r²SCAN gives InTi4SiC2(11-20) in P-6m2 (film thickness 4.6 Å) an electronic density of states near the Fermi level (within about 0.2 eV) of 0.543 states/eV per atom.